DFT results

r²SCAN run on hexagonal La2O3, iridium incorporated on the lanthanum sublattice (IrLa) finished: Bader charge on Ir for defect charge state q = +4 = 2.36 e, Bader charge on Ir for defect charge state q = +3 = 2.24 e, Bader charge on Ir for defect charge state q = +2 = 1.99 e, Bader charge on Ir for defect charge state q = +1 = 1.54 e, Bader charge on Ir for defect charge state q = 0 = 1.21 e, Bader charge on Ir for defect charge state q = -1 = 0.85 e
B3LYP-D4/C-PCM run on second transition state in the aqueous cleavage of the Zr-O bond of Zr(OH)3-OSi(OH)3 (a cluster model of a silicate of Zr) by HF with H3O⁺, 3 further explicit waters, etchant at 1 mol/L, its parts already together, a path on which the metal first binds the new group; at this point: 3 H transfers finished: r(Zr–O_leaving) = 2.216 Å, magnitude of the imaginary wavenumber = 641 cm⁻¹
HSE run on GaN, indium–cadmium complex (InGa–CdGa), charge +1, spin 1, about C1 symmetry, nucleus: Ga with 4 N at 1.94 Å, 3.9 Å from the atom with the most spin finished: ⁶⁹Ga nuclear quadrupole coupling eQV_zz/h = 9.76 MHz, η = 0.51, spin-up minus spin-down electron count in the atom's Voronoi cell = -0.005 electrons, s-orbital spin population in the atom's PAW sphere = -0.005 electrons, N_p↑ − N_p↓ in the atom's PAW sphere = -0.006 electrons, integrated d spin density inside the atomic PAW sphere = 0.009 electrons
r2SCAN+rVV10+SOC run on vacancy–substitutional complex V_S–Al_Mo in a freestanding 2H-MoS2 sheet (remark: such values missed their lab check) finished: charge-state transition level (+1/0) referenced to the VBM = -0.01 eV, charge-state transition level (+1/0) under the CBM = 1.74 eV, vacuum-aligned ε(+1/0) = -6.14 eV, charge-state transition level (0/−1) referenced to the VBM = 0.93 eV, charge-state transition level (0/−1) under the CBM = 0.80 eV, vacuum-aligned ε(0/-1) = -5.20 eV
r2SCAN+rVV10 run on polar Pca2₁ phase of ZrO2 with 6.25 cat.% Ca and 12.5 cat.% Nb, stress-free, one quasi-random Zr26Nb4Ca2O64 cell, uniform polarization reversal with the polar and spacer layers swapping roles (remark: this method missed its lab check; real films switch at far lower fields) finished: intrinsic coercive field from the maximum slope of the switching path, forward = 7.6 MV/cm, backward intrinsic coercive field (maximum-slope estimate from the switching path) = 8.2 MV/cm
r2SCAN+rVV10//rev-vdW-DF2 run on reaction H2* → 2 H* on Al-terminated θ-CuAl2(001) precovered with 4.8 N(CH3)2 per nm², 1.46 nm² cell (remark: the same calculation in rev-vdW-DF2 missed its lab check on clean surfaces' barriers; the surface itself rearranges; the search may have missed a lower arrangement of the layer) finished: activation barrier relative to the adsorbed reactant = 0.84 eV, reverse E_a relative to isolated adsorbed products = 0.87 eV, TS energy vs. gas-phase reactant = 0.80 eV, change in transition-state energy from the clean surface, with both energies relative to the gas = 0.28 eV
RPBE on r2SCAN geometries run on amorphous Si3N4 with NH2 and NH (rearranged configuration), one impact of a neutral 25 eV Cl atom, incident along the normal, on a line that passes 1.12 Å from N 4.2 Å below the top and 0.41 Å from Si 5.2 Å below the top, slab at 0 K, at the moment of the greatest force on the projectile (remark: not checked against measurements; one trajectory, not a mean; a learned potential made the glass) finished: potential energy referenced to the undisturbed surface and a distant projectile = 11.54 eV
GGA-PBEsol run on OH-terminated α-cristobalite SiO2(101) with 4.9 single Si-OH groups per nm², band of the Si-O stretch of O bonded to Hf and Si (mixed with the Hf-O stretch of O bonded to Hf and Si; one mode per cell) at the reacting site before the step O-HfBr3* + H2S → O-HfBr2(SH)* + HBr (earlier: HfBr4 binds at O-H and loses Br as HBr), 1.6 nm² cell (remark: such values missed their lab check in r2SCAN+rVV10) finished: ω_harm = 1003 cm⁻¹
HISS run on ordinary bond between two Ge atoms near the GeO2/Ge(001) boundary in model 2, 0.0 Å into the Ge from interface 1, at a site bonded to 3 Ge + 1 O (remark: one site in one model; shallow levels aren't counted) finished: defect charge stable across the Ge bandgap = 0.00 e
LAK on r2SCAN geometries run on In-Ga-Zn oxide (amorphous, 2:1:1 metal atomic ratio), O atom (of a hydroxyl; neighbours Zn at 2.08 Å (which has 4 O), In at 2.17 Å (6 O), Zn at 2.21 Å (6 O); H at 0.972 Å; 0.97 Å from the defect) at interstitial H (charge +1; as a hydroxyl; nearest metals Zn at 2.5 Å, In at 2.6 Å, Zn at 2.7 Å, Ga at 2.9 Å and Zn at 2.9 Å) (remark: such values missed their lab check; a learned potential made the glass; includes a lasting rearrangement of the glass) finished: C_Q (e²qQ/h) of ¹⁷O = -6.38 MHz, quadrupole asymmetry parameter η = 0.61
r²SCAN run on amorphous InGaZnO4, Zn atom (bonded to 4 O; 2.71 Å from the defect) at an O vacancy with one H 2.2 Å away (charge -1; as H on metal; the missing O was bonded to 1 Ga and 2 Zn; the metals nearest to the vacant site are Zn at 1.6 Å, Ga at 1.7 Å, Zn at 1.7 Å, Zn at 2.7 Å and Zn at 3.3 Å) (remark: not checked against measurements; a learned potential made the glass; it may ionize in a larger cell; metals trap two of the electrons, and in HSE06 such forms are almost never as stable as charge +1; without the cell's charged background, about 0.2 eV higher per unit of positive charge; with the core hole its sign may differ) finished: initial-state Zn 1s binding energy relative to the average for zinc in the defect-free film = 0.18 eV, defect-induced initial-state shift in the Zn 1s binding energy of the same atom = 0.25 eV
r2SCAN+rVV10 run on polar orthorhombic (Pca21) Hf0.5Zr0.5O2 with Tm on 12.5% of the cation sites and compensating vacancies on 3.12% of the O sites, stress-free, one quasi-random Hf14Zr14Tm4O62 cell, uniform polarization reversal with the polar and spacer layers swapping roles (remark: 4f levels left out) finished: transition-state volume per cation = 34.14 Å3, calculated E_gap (at the transition state) = 4.1 eV
HSE run on BiSbTe3 (space group P2/m), Pb on Bi's site, an ordered alloy, with the pure elements as reservoirs (remark: an unsure finite-size correction; not checked against measurements) finished: defect formation energy E^f for a mid-gap Fermi level = -0.31 eV, stable charge state q at midgap E_F = -1 e, defect formation energy ΔH_D,q (q = -1, E_F = E_V) = 0.01 eV
PBEsol ΔSCF on r2SCAN+rVV10 geometries run on clean α-Al2O3(1-102) surface, C atom (in C5H7O2; bonded to O and 2 C; one of 2 alike) of reacted acetylacetone (enol) (split into C5H7O2 (on Al) and H (on O)), coverage 0.82 per nm² (remark: not checked against measurements; other products may be lower; less sure, as electrons probably drifted into a level that the hole pulls down) finished: C 1s XPS chemical shift vs. C bonded to O and 2 C in gaseous acetylacetone, C–O 1.25 Å, C–C 1.43–1.50 Å = -0.61 eV
r²SCAN run on RuSi (space group Pm-3m), in shear on (110) along [001], other stresses relaxed finished: normal strain ε_n across the shear plane at γ = 1.4% = 0.0 %, normal strain ε_n across the shear plane at γ = 3.5% = 0.0 %, normal strain ε_n across the shear plane at γ = 7% = 0.3 %, normal strain ε_n across the shear plane at γ = 10.5% = 1.0 %
r2SCAN+rVV10 run on adsorbed Mg monomer at a type-B step (triangular microfacet) on Zn(0001) finished: ΔE(terrace → step foot) = -0.883 eV